Crystal & Symmetry & System & Method & Remark & Electron work function [eV] \\
\hline
NiCu2Al2 & - & slab cut parallel to the (010) plane, film thickness ca. 7 Å, Miller indices {001} in the underlying tetragonal lattice, Sn substitution at the outermost Al positions & DFT-HSE06 & - & 4.44 \\
Sc6Te3SeS2(010) slab & C2/m & 5.8 Å thick layer & HSE12s & - & 3.02 \\
Ta5W4Ru & P4/mmm & (110) surface, 6.8 Å film & rev-vdW-DF2 & - & 5.07 \\
MgTiAu4 & - & slab cut parallel to the (010) plane, film thickness ca. 9 Å, Miller indices {001} in the underlying tetragonal lattice, Cu substitution at the outermost Au positions & DFT-PBEsol & - & 4.60 \\
LaCoZn(10-10) slab & P-62m & 6.1 Å thick layer & optPBE-vdW & - & 2.94 \\
Sr3Au2Sn & P4/mmm & (101) surface, 3.6 Å film & DFT-r2SCAN & - & 2.81 \\
CaRu2As2(100) slab & I4/mmm & 8.3 Å thick layer & MGGAC & - & 4.17 \\
NbFe4B2 & Cmmm & (100) surface, 6.7 Å film & DFT-PBEsol & - & 4.67 \\
YSc2S3 & P-3m1 & (11-20) surface, 7.4 Å film & DFT (LDA) & - & 3.24 \\
TaPd2(001) slab & I4/mmm & 4.2 Å thick layer & HSEsol & - & 5.08 \\
Nb3Al8 & C2/m & (100) surface, 13.8 Å film & DFT-r2SCAN & - & 3.98 \\
Rh2MoO6(001) slab & P42/mnm & 13.5 Å thick layer & DFT (LDA) & - & 4.55 \\
ordered Zr0.6Ti0.4N(001) slab & I4/mmm & 11.1 Å thick layer & r2SCAN+D3(BJ)-ATM & - & 1.95 \\
Ni2AgIn & P-3m1 & (10-10) surface, 14.6 Å film & SG4 & - & 4.06 \\
Y3CuO(100) slab & Cmcm & 5.3 Å thick layer & r2SCAN+D3(BJ)-ATM & - & 2.83 \\
Pd2Au8Al(100) slab & C2/m & 13.8 Å thick layer & DFT-HSE06 & - & 4.87 \\
TiMoSe4 & - & As substituting for Se (next to 1 Mo and 2 Ti) in a sheet, 12.5% As & DFT-HSE06 & doubtful & 5.63 \\
Mg2Rh6C & Fm-3m & (111) surface, 9.0 Å film & DFT-HSE06 & - & 4.59 \\
Y6CoCu5 & Immm & (001) surface, 14.4 Å film & DFT-r2SCAN & - & 3.18 \\
NbWS2Te2 & Cm & nanosheet, 2-layer stack & rVV10 & doubtful & 5.07 \\
PtAg & - & slab cut parallel to the (10-11) plane, thickness ≈ 9 Å, indexed as {20-21} in the underlying hexagonal cell & BEEF-vdW & - & 4.87 \\
TiVFeCo(110) slab & F-43m & 6.1 Å thick layer & BEEF-vdW & - & 4.65 \\
AuCu2Zn(100) slab & I-4m2 & 7.5 Å thick layer & DFT-HSE06 & - & 4.39 \\
Mg2La3In4(001) slab & C2/m & 17.2 Å thick layer & r2SCAN+SOC & - & 3.28 \\
Pd2AuSn4(110) slab & C2/m & 3.7 Å thick layer & vdW-DF-cx & - & 4.32 \\
ZrNi2Si2(100) slab & P4/nmm & 3.8 Å thick layer & DFT-HSE06 & - & 4.42 \\
MgSnP & - & (100) film, about 9 Å thick (on the ordered crystal's own axes), with Ca for the outermost Mg & rVV10 & - & 3.03 \\
YGa4(100) slab & Imma & 8.8 Å thick layer & DFT-HSE06 & - & 3.97 \\
Sc2GeS(10-10) slab & R-3m & 5.4 Å thick layer & DFT-PBEsol & - & 3.93 \\
HfTiNbPd(110) slab & P4mm & 6.9 Å thick layer & DFT-HSE06 & - & 4.10 \\
Hf3Zn2In & - & slab cut parallel to the (101) plane, film thickness ca. 12 Å, Miller indices {301} in the underlying tetragonal lattice, Ag substitution at the outermost Zn positions & AM05 & - & 3.62 \\
HfCoNiIn & F-43m & (110) surface, 8.7 Å film & DFT-PBEsol & - & 4.28 \\